Calculated properties

DFT-r2SCAN run on zinc-blende ZnS (F-43m), Zn-vacancy-assisted migration of Zn-site Sn, path: the lowest for long-range travel, charge 0 (remark: a rival form or path lies close; not checked against measurements) finished: migration barrier at a hydrostatic volumetric strain of -1.5% = 1.369 eV, migration barrier at a hydrostatic volumetric strain of +1.5% = 1.306 eV, activation energy for migration in the most favorable orientation, (001) biaxial strain of -2% = 1.258 eV, activation energy for migration in the most favorable orientation, (001) biaxial strain of +2% = 1.239 eV, migration energy at -1% strain under uniaxial stress along [110], most favorable orientation = 1.300 eV, migration energy at +1% strain under uniaxial stress along [110], most favorable orientation = 1.314 eV
DFT-r2SCAN run on sinoite (Si2N2O), migration of the Zn interstitial, path: the lowest for long-range travel along one line, charge +2 (remark: not checked against measurements) finished: migration barrier at a hydrostatic volumetric strain of -1.5% = 0.806 eV, migration barrier at a hydrostatic volumetric strain of +1.5% = 0.496 eV, migration barrier Em (ε_biaxial = -2%, (001) plane) = 1.015 eV, migration barrier Em (ε_biaxial = +2%, (001) plane) = 0.356 eV, migration energy at -1% strain under uniaxial stress along [100] = 0.633 eV, migration energy at +1% strain under uniaxial stress along [100] = 0.660 eV
DFT-PBEsol run on W, W-vacancy-assisted migration of W-site Pt, path: the lowest for long-range travel (remark: this method missed its lab check) finished: migration barrier at a hydrostatic volumetric strain of -1.5% = 1.769 eV, migration barrier at a hydrostatic volumetric strain of +1.5% = 1.709 eV, activation energy for migration in the most favorable orientation, (110) biaxial strain of -2% = 1.646 eV, activation energy for migration in the most favorable orientation, (110) biaxial strain of +2% = 1.614 eV, migration energy at -1% strain under uniaxial stress along [100], most favorable orientation = 1.729 eV, migration energy at +1% strain under uniaxial stress along [100], most favorable orientation = 1.717 eV
DFT-r2SCAN run on bixbyite Sc2O3, Sc-vacancy-assisted migration of Sc-site Fe, path: the lowest for long-range travel, charge -3 (remark: a rival form or path lies close; the supercell may bias an open shell's anisotropy; not checked against measurements) finished: migration barrier at a hydrostatic volumetric strain of -1.5% = 2.327 eV, migration barrier at a hydrostatic volumetric strain of +1.5% = 2.382 eV, activation energy for migration in the most favorable orientation, (001) biaxial strain of -2% = 2.092 eV, activation energy for migration in the most favorable orientation, (001) biaxial strain of +2% = 2.235 eV, migration energy at -1% strain under uniaxial stress along [110], most favorable orientation = 2.304 eV, migration energy at +1% strain under uniaxial stress along [110], most favorable orientation = 2.337 eV
RPBE run on Ni, Ni-vacancy-assisted migration of Ni-site Mo, path: the lowest for long-range travel (remark: a rival form or path lies close; this method missed its lab check) finished: migration barrier at a hydrostatic volumetric strain of -1.5% = 1.075 eV, migration barrier at a hydrostatic volumetric strain of +1.5% = 1.089 eV, activation energy for migration in the most favorable orientation, (111) biaxial strain of -2% = 1.006 eV, activation energy for migration in the most favorable orientation, (111) biaxial strain of +2% = 1.032 eV, migration energy at -1% strain under uniaxial stress along [100], most favorable orientation = 1.042 eV, migration energy at +1% strain under uniaxial stress along [100], most favorable orientation = 1.012 eV
DFT-r2SCAN run on anatase TiO2, migration of the Br interstitial, path: the lowest for long-range travel within one plane, charge -1 (remark: not checked against measurements) finished: migration barrier at a hydrostatic volumetric strain of -1.5% = 0.759 eV, migration barrier at a hydrostatic volumetric strain of +1.5% = 0.948 eV, migration barrier Em (ε_biaxial = +2%, (001) plane) = 0.663 eV, migration energy at -1% strain under uniaxial stress along [100], most favorable orientation = 0.910 eV, migration energy at +1% strain under uniaxial stress along [100], most favorable orientation = 0.834 eV
DFT-r2SCAN run on rutile SnO2 (P4_2/mnm), migration of the N interstitial, path: the lowest for long-range travel along one line, charge +3 (remark: not checked against measurements) finished: migration barrier at a hydrostatic volumetric strain of -1.5% = 0.602 eV, migration barrier at a hydrostatic volumetric strain of +1.5% = 0.708 eV, migration barrier Em (ε_biaxial = -2%, (001) plane) = 0.562 eV, migration barrier Em (ε_biaxial = +2%, (001) plane) = 0.693 eV, migration energy at -1% strain under uniaxial stress along [100], most favorable orientation = 0.662 eV, migration energy at +1% strain under uniaxial stress along [100], most favorable orientation = 0.679 eV
DFT-r2SCAN run on Al1 As1, migration of the Mg interstitial, path: the lowest for long-range travel, charge +2 (remark: not checked against measurements) finished: migration barrier at a hydrostatic volumetric strain of -1.5% = 1.091 eV, migration barrier at a hydrostatic volumetric strain of +1.5% = 1.046 eV, activation energy for migration in the most favorable orientation, (001) biaxial strain of -2% = 1.092 eV, activation energy for migration in the most favorable orientation, (001) biaxial strain of +2% = 1.029 eV, migration energy at -1% strain under uniaxial stress along [110], most favorable orientation = 1.058 eV, migration energy at +1% strain under uniaxial stress along [110], most favorable orientation = 1.044 eV
DFT-r2SCAN run on tetragonal GeO2, O-vacancy-assisted migration of O-site S, path: the lowest for long-range travel, charge 0 (remark: a rival form or path lies close; not checked against measurements) finished: migration barrier at a hydrostatic volumetric strain of -1.5% = 3.936 eV, migration barrier at a hydrostatic volumetric strain of +1.5% = 3.271 eV, migration barrier Em (ε_biaxial = -2%, (001) plane) = 4.128 eV, migration barrier Em (ε_biaxial = +2%, (001) plane) = 3.078 eV, migration energy at -1% strain under uniaxial stress along [100], most favorable orientation = 3.674 eV, migration energy at +1% strain under uniaxial stress along [100], most favorable orientation = 3.526 eV
DFT-r2SCAN run on wurtzite BeO (P6_3mc), migration of the S interstitial, path: the lowest for long-range travel along one line, charge +2 (remark: a rival form or path lies close; not checked against measurements) finished: migration barrier at a hydrostatic volumetric strain of -1.5% = 0.752 eV, migration barrier at a hydrostatic volumetric strain of +1.5% = 0.681 eV, migration barrier Em (ε_biaxial = -2%, (001) plane) = 0.955 eV, migration barrier Em (ε_biaxial = +2%, (001) plane) = 0.553 eV, migration energy at -1% strain under uniaxial stress along [100], most favorable orientation = 0.759 eV, migration energy at +1% strain under uniaxial stress along [100], most favorable orientation = 0.687 eV
DFT-r2SCAN run on As1 Ga1, migration of the S interstitial, path: the lowest for long-range travel, charge 0 (remark: this method missed its lab check) finished: migration barrier at a hydrostatic volumetric strain of -1.5% = 0.793 eV, migration barrier at a hydrostatic volumetric strain of +1.5% = 0.749 eV, activation energy for migration in the most favorable orientation, (001) biaxial strain of -2% = 0.760 eV, activation energy for migration in the most favorable orientation, (001) biaxial strain of +2% = 0.711 eV, migration energy at -1% strain under uniaxial stress along [110], most favorable orientation = 0.769 eV, migration energy at +1% strain under uniaxial stress along [110], most favorable orientation = 0.786 eV